Simulation summary

r2SCAN+rVV10 shifted to the HSE06 gap run on Te₂Br [Cm] finished: n(589 nm) at 50° from c = 3.38, RI at 589 nm (along b) = 4.80, refractive index at 589 nm in a direction 15° from the a axis = 5.06
r2SCAN+U shifted to the HSE06 gap run on Mn6OF11 [Cm] finished: refractive index at 589 nm in a direction 45° from the a axis = 1.49, RI at 589 nm (along b) = 1.57, n(589 nm) at 25° from c = 2.02
r2SCAN shifted to the HSE06 gap run on K3AcNb2O8 [P-3m1] finished: ordinary refractive index at 589 nm = 1.76, refractive index n in the crystallographic c direction at λ = 589 nm = 1.83
r2SCAN+rVV10 shifted to the HSE06 gap run on C₉H₄FeN₂O₄ [P2₁/c] finished: n(589 nm) at 14° from c = 1.70, RI at 589 nm (along b) = 1.84, refractive index at 589 nm in a direction 46° from the a axis = 2.05
r2SCAN+rVV10 shifted to the HSE06 gap run on ordered Mg₀.₅Hg₀.₅Br [R3̄m] finished: ordinary refractive index at 589 nm = 2.28, refractive index n in the crystallographic c direction at λ = 589 nm = 1.96
r2SCAN shifted to the HSE06 gap run on RbNaAuH₃ [P6₃/mmc] finished: ordinary refractive index at 589 nm = 2.12, refractive index n in the crystallographic c direction at λ = 589 nm = 1.90
r2SCAN+U+rVV10 shifted to the HSE06 gap run on Fe(CF3SO3)2·6H2O [P-1] finished: RI at 589 nm (close to the ab-plane normal) = 1.47, refractive index n at 4° from [010] (λ = 589 nm) = 1.52, refractive index n along [100] at λ = 589 nm = 1.53
r2SCAN shifted to the HSE06 gap run on Li2SO4·H2O [P21] finished: refractive index at 589 nm in a direction 40° from the a axis = 1.50, n(589 nm) at 23° from c = 1.51, RI at 589 nm (along b) = 1.52; vs experimental value: refractive index = 1.4722 (single crystal, at 404.7 nm, least principal value, 298 K)